Computed values

According to SCAN+rVV10, Pt₂NiGa (P4/mmm) (remark: doubtful: it includes the strain energy of another functional's geometry) has a formation energy of -0.52 eV per atom.
At the SCAN+rVV10 level, barium indate (P4/mmm) shows a formation energy of -2.36 eV per atom.
According to r2SCAN+D3(BJ)-ATM, Be₃CdSe₂Te₂ (Fmm2) has a formation energy of -0.60 eV per atom.
According to vdW-DF3-opt2, TiMoS₂Se₂ (P6̄m2) has a formation energy of -1.02 eV per atom.
According to r²SCAN, ordered CdSiP₀.₅Sb₁.₅ (C2) has a formation energy of -0.04 eV per atom.
At the r²SCAN level, Nb₃Co₂Al₃ (P6̄2m) shows a formation energy of -0.28 eV per atom.
According to vdW-DF2, Ta₂S₅ (C2/c) (remark: doubtful: it includes the strain energy of another functional's geometry) has a formation energy of -1.15 eV per atom.
At the r²SCAN level, Ni₅In (Cmmm) shows a formation energy of 0.00 eV per atom.
At the PBEsol level, AlCoRuNi (Pmmm) shows a formation energy of -0.21 eV per atom.
According to HSE06, Ca₃Sn₂PbSe₆ (C2/m) has a formation energy of -1.34 eV per atom.
According to r²SCAN, HgGa₄Bi₄Se (R3m) has a formation energy of -0.08 eV per atom.
According to r²SCAN, Sr₃InO (Pm3̄m) has a formation energy of -1.46 eV per atom.
According to r²SCAN, AgMgInSe3 (Cm) has a formation energy of -0.83 eV per atom.
At the SevenNet-0 (machine-learned potential) level, Hf₂GeN (P6₃/mmc) shows a formation energy of -1.19 eV per atom.
According to PBEsol, Ba₃SnO (Imma) has a formation energy of -1.50 eV per atom.
According to HSE06, ordered Mg₀.₂₅Zn₀.₇₅Se₀.₇₅Te₀.₂₅ (P3m1) has a formation energy of -0.92 eV per atom.
At the LDA level, AgIn₂ (Fm3̄m) shows a formation energy of -0.07 eV per atom.
At the MS0 level, Cs₂K₃LiF₆ (C2) (remark: doubtful: it includes the strain energy of another functional's geometry) shows a formation energy of -2.70 eV per atom.
According to r²SCAN, kesterite Cu₂ZnSiTe₄ has a formation energy of -0.23 eV per atom.
At the HSE06 level, CuInSn (R3̄m) shows a formation energy of -0.02 eV per atom.
At the HSE06 level, VMo2 (P-3m1) (remark: doubtful: it includes the strain energy of another functional's geometry) shows a formation energy of -0.13 eV per atom.
At the AM05 level, ordered Sc₂Te₀.₅Se₂.₅ (C2) shows a formation energy of -1.61 eV per atom.
At the r²SCAN level, YCoGa₅ (P4/mmm) shows a formation energy of -0.46 eV per atom.
At the HSE06 level, NbZn₂Al₃ (P4/mmm) (remark: doubtful: it includes the strain energy of another functional's geometry) shows a formation energy of -0.09 eV per atom.
According to RPA@r2SCAN, LiAgRuH6 (P-6m2) has a formation energy of 0.31 eV per atom.
At the MACE-MPA-0 (machine-learned potential) level, monoclinic barium bismuthate (C2/m) shows a formation energy of -1.98 eV per atom.
At the HSE06 level, Ga4Al2SbAs5 (C2) shows a formation energy of -0.01 eV per atom.
At the revTPSS level, chalcopyrite silver indium telluride (remark: doubtful: it includes the strain energy of another functional's geometry) shows a formation energy of -0.18 eV per atom. Measurements on it find a formation enthalpy of -123 kJ/mol.
According to PBEsol, CsCdHgGaSe₄ (C2) has a formation energy of -0.60 eV per atom.
According to PET-OMat-S (machine-learned potential), Nb₂AuC (P6₃/mmc) has a formation energy of -0.42 eV per atom.
According to PET-OMat-S (machine-learned potential), Sc₃Y₂Al₂N₇ (R3̄m) has a formation energy of -1.58 eV per atom.
According to RPA@r2SCAN, TiAuIn (F4̄3m) has a formation energy of -0.30 eV per atom.